First-principles data

Within DFT (PBE), hcp Tm [P63/mmc] is found to have a maximum spin magnetic moment on a single atom of 1.213 μ_B. Experimentally, it has an ordered moment of 7 μB (hexagonal, for Tm, neutron diffraction).
KW3O9 [P6mm] was studied in DFT (LDA) (remark: doubtful: it includes the strain energy of another functional's geometry), where its enthalpy of formation equals -2.6 eV/atom.